r2SCAN gives Ni2Pd2Si (Cmmm) (superlattice period 3 + 3) a reflectivity at 589 nm of 57.35 %, a RI at 589 nm of 2.522, an extinction coefficient at 589 nm of 3.354, a RI at 193 nm of 1.236 and an extinction coefficient at 193 nm of 1.756.

LAK predicts that CrAs2 (P63/mmc) has a reflectivity at 589 nm of 47.02 %, a RI at 589 nm of 4.528, an extinction coefficient at 589 nm of 1.905, a RI at 193 nm of 1.252 and an extinction coefficient at 193 nm of 2.576.

LDA gives Ga2SnBi2 (I4/mmm) a reflectivity at 589 nm of 83.80 %, a RI at 589 nm of 1.885, an extinction coefficient at 589 nm of 6.181, a RI at 193 nm of 0.350 and an extinction coefficient at 193 nm of 2.043.

r2SCAN predicts that IrSn2 (Fm-3m) has a reflectivity at 589 nm of 48.98 %, a RI at 589 nm of 2.282, an extinction coefficient at 589 nm of 2.668, a RI at 193 nm of 1.382 and an extinction coefficient at 193 nm of 2.675.

PBEsol predicts that Zn2VSe2S2 (C2) (superlattice period 1 + 1) has a reflectivity at 589 nm of 32.98 %, a RI at 589 nm of 3.574, an extinction coefficient at 589 nm of 0.638, a RI at 193 nm of 2.168 and an extinction coefficient at 193 nm of 1.577.

OFR2 predicts that Sr2Ag2PBi (P3m1) has a reflectivity at 589 nm of 49.31 %, a RI at 589 nm of 4.949, an extinction coefficient at 589 nm of 1.914, a RI at 193 nm of 1.456 and an extinction coefficient at 193 nm of 1.798.

r2SCAN predicts that InAl2NAsP (Pm) (superlattice period 1 + 1) has a reflectivity at 589 nm of 25.80 %, a RI at 589 nm of 3.042, an extinction coefficient at 589 nm of 0.250, a RI at 193 nm of 1.820 and an extinction coefficient at 193 nm of 2.355.

r2SCAN predicts that BaAu2Ga2 (P4/nmm) has a reflectivity at 589 nm of 66.89 %, a RI at 589 nm of 2.131, an extinction coefficient at 589 nm of 3.993, a RI at 193 nm of 1.156 and an extinction coefficient at 193 nm of 1.909.

RS-DDH gives AlGaSSe2 (Pmm2) (superlattice period 2 + 2) a reflectivity at 589 nm of 14.91 %, a RI at 589 nm of 2.258, an extinction coefficient at 589 nm of 0.000, a RI at 193 nm of 2.932 and an extinction coefficient at 193 nm of 1.449.

HSE06+BSE gives Sr2SiGeO6 (P4/mmm) (superlattice period 1 + 1) a reflectivity at 589 nm of 11.63 % and a RI at 589 nm of 2.035.

OFR2 gives Zr4In2AlGa (Cmmm) (superlattice period 1 + 1) (remark: doubtful: differences from other cells or methods may come from unequal k-meshes, smearings or other settings) a reflectivity at 589 nm of 47.43 %, a RI at 589 nm of 3.139, an extinction coefficient at 589 nm of 2.598, a RI at 193 nm of 1.432 and an extinction coefficient at 193 nm of 2.765.

r2SCAN predicts that YbPd2Pt (P4/mmm) has a reflectivity at 589 nm of 55.53 %, a RI at 589 nm of 2.917, an extinction coefficient at 589 nm of 3.301, a RI at 193 nm of 1.511 and an extinction coefficient at 193 nm of 1.986.

r2SCAN predicts that Ti4Mn3Rh (P4/mmm) has a reflectivity at 589 nm of 56.36 %, a RI at 193 nm of 0.766 and an extinction coefficient at 193 nm of 2.567.

r2SCAN gives InGaAsSb (P2221) a reflectivity at 589 nm of 35.88 %, a RI at 589 nm of 3.665, an extinction coefficient at 589 nm of 1.049 and an extinction coefficient at 193 nm of 2.386.

OFR2 predicts that Fe4Co2SiGe (P-4m2) (superlattice period 1 + 1) has a reflectivity at 589 nm of 63.46 %, a RI at 589 nm of 3.254, an extinction coefficient at 589 nm of 4.186, a RI at 193 nm of 1.995 and an extinction coefficient at 193 nm of 2.001.

PBEsol gives Zr2InAl (Cmmm) a reflectivity at 589 nm of 48.03 %, a RI at 589 nm of 3.082, an extinction coefficient at 589 nm of 2.657, a RI at 193 nm of 1.422 and an extinction coefficient at 193 nm of 2.921.